First-principles data

Within HISS, a (110) slab of BaVS3 (barium vanadium trisulfide) in Cmc21, No. 36 (5.7 Å film) is found to have a net spin moment of 0.20 μB per atom.
Within r²SCAN, a (11-20)-oriented film of PtNiO2 (about 7 Å thick (on the ordered crystal's own axes), with Co for the outermost Ni) is found to have a net spin moment of 0.35 μB per atom.
Cd2Mn3O8 in C2/m, No. 12 was studied in HSE06 (remark: not the ground state), where its net spin moment equals 0.69 μB per atom.
GdPd2Si in Pnma, No. 62 was studied in HISS, where its net spin moment equals 1.79 μB per atom.
Within vdW-DF-C09, Ir2CoPt (110) in P4mm, No. 99 (3.8 Å film) is found to have a net spin moment of 0.38 μB per atom.
NiAlS2 in I-42d, No. 122 was studied in PBEsol, where its net spin moment equals 0.25 μB per atom.
Within PBEsol, a (100)-oriented film of Co3Ga (about 7 Å thick) is found to have a net spin moment of 1.02 μB per atom.
TiRuFeGe (110) in F-43m, No. 216 (4.2 Å film) was studied in PBEsol+SOC, where its net spin moment equals 0.34 μB per atom.
Co3AgCu2 (11-20) in P3m1, No. 156 (3.8 Å film) was studied in r²SCAN, where its net spin moment equals 0.95 μB per atom.
TmPtP in P-6m2 was studied in LDA, where its net spin moment equals 0.47 μB per atom.
The (0001) surface of Ta2Co3Au2 in R-3m (13.3 Å film) was studied in PBEsol+SOC, where its net spin moment equals 0.15 μB per atom.
Ru4RhNi (11-20) in P3m1, No. 156 (5.3 Å film) was studied in r²SCAN (remark: doubtful), where its net spin moment equals 0.45 μB per atom.
Within HSE06, TbAu2Si2 in I4/mmm is found to have a net spin moment of 1.16 μB per atom.
Within HISS, a (110)-oriented film of SrMnZrN3 (about 9 Å thick (on the ordered crystal's own axes), with Pb for the outermost Sr) is found to have a net spin moment of 0.44 μB per atom.
MnNiF6 (11-20) in R-3, No. 148 (9.9 Å film) was studied in r²SCAN, where its net spin moment equals 0.62 μB per atom.
Within PBEsol, CoCu2Al (11-20) in R3m, No. 160 (3.9 Å film) is found to have a net spin moment of 0.39 μB per atom.